DFT results

r2SCAN meta-GGA run on bcc Mo bicrystal containing interstitial O at an asymmetric Σ75 boundary, (3 -4 0)∥(2 -11 10), misoriented by 52.2°, 142 sites prescreened with a machine-learned potential, this one at rank 58 from the most stable, 0.67 solute atoms per square nanometre (remark: it moved off that site as it relaxed) finished: d_min(O-Mo) = 2.02 Å, q_Bader(O solute) = -1.24 e, Voronoi volume of the O solute = 11.4 Å³